{"formula": "glassy SrTiO3", "case": "reaction Sr-O + H2 → Sr-H + H-O of one molecule with one Sr-O bond, at one 2.54 Å bond picked for a low transition state, with the attacked Sr bonded to 7 O, and the leaving O to 1 Ti and 3 Sr at angles of 100°, 104° and 146° to the bond, in the product", "xc": "r2SCAN+rVV10", "remark": "a learned potential made the glass; other bonds change too; reducing the cations instead may be far more favourable; the attacked bond doesn't fully break", "r(Sr_attacked–O_leaving) [Å]": 2.71, "Sr···H separation of the attacked centre and the guest molecule's attacking atom [Å]": 2.61, "H(attacking)–H(transferred) distance [Å]": 1.28, "leaving O–transferred H separation [Å]": 1.05}